Computed values

Calculations on Ta on Hf's site next to interstitial H in HfO2 [Pca21] with r²SCAN (remark: some electrons of Ta_Hf–H_i(-5) may be the host's own; some electrons of Ta_Hf–H_i(-6) may be the host's own; Ta_Hf–H_i(-6) may not be converged) yield a transition level (-6/-5) above Ev of 4.87 eV.

With r2SCAN with HSE06 band edges, we obtain for the Li_Sr defect in Mg3N4SrTi [I41/a] (remark: further charges may be stable) an acceptor level (-1/0) above Ev of 0.45 eV and an acceptor level (-1/0) below Ec of 3.14 eV.

Calculations on a (100)-oriented surface of BaO4W-II (terminated by O over O, O, O and Ba2W2, from the bulk band edges) with HSE06 yield an EA of 2.78 eV.

Calculations on the F_Se defect in InSe3 [P1] (site 1a at 0.56 0.9 0.86) with r2SCAN+rVV10 with HSE06 band edges yield a no-phonon line energy for hole trapping by the defect in charge state 0 of 1.03 eV, a Franck–Condon shift for hole capture at charge 0 of 0.41 eV, a mean phonon energy ħω for hole capture at q = 0 of 18 meV, a Huang–Rhys factor (lower bound) for hole capture in the 0 charge state of 22.3, a classical energy barrier for hole capture by multiphonon emission at charge 0 of 0.23 eV and a luminescence band maximum for radiative capture of a hole by the defect with charge 0 of 0.61 eV.

Calculations on Si on O's site in ZnInGaO4 [R3m] (site 3a at 0 0 0.92, in the growth that favours it most) with r2SCAN with HSE06 band edges (remark: further charges may be stable) yield a formation energy at the VBM for charge state +4 of -5.44 eV.

Calculations on O vacancy in Ca3WO6 [R-3] (site 18f at 0.03 0.19 0.4) with HSE06 (remark: further charges may be stable) yield a double donor level (+1/+2) above Ev of 3.50 eV, a double donor level (+1/+2) below Ec of 1.37 eV, a donor level (0/+1) above Ev of 4.16 eV and a donor level (0/+1) below Ec of 0.72 eV.

Calculations on the N_Te defect in Ga2Se2Te [I41md] (in the growth that favours it most) with r2SCAN+rVV10 with HSE06 band edges yield a formation energy at the VBM for charge state +1 of 4.57 eV, a formation energy at the VBM for charge state 0 of 3.68 eV and a formation energy at the VBM for charge state -1 of 4.51 eV.

Calculations on Bi vacancy in BiB2O4F [P32] with r2SCAN with HSE06 band edges (remark: further charges may be stable) yield a ZPL energy for electron capture by the -2 charge state of 3.64 eV, a lattice reorganization energy λ (e⁻ capture, initial q = -2) of 1.48 eV, a mean phonon energy ħω for electron capture at q = -2 of 112 meV, a classical electron capture barrier for charge state -2 of 0.80 eV, a peak photon energy emitted if electron capture by the -2 charge state is radiative of 2.17 eV and a 300 K emission peak width (FWHM) for capture of a CBM electron by the -2 charge state of 0.97 eV.